Computed values

* P on Si's site near the interface of nitrided SiO2 on the polar faces of 4H-SiC, d = 3.3 Å into 4H-SiC, interface 1, 4H-SiC (0001) (Si face)/nitrided SiO2: TASK (remark: one site in one model; a metastable level in HSE06; the same calculation in HSE06 missed its lab check) (+1/0) charge transition level above the VBM of 4H-SiC 2.85 eV, (0/-1) charge transition level above the VBM of 4H-SiC 2.64 eV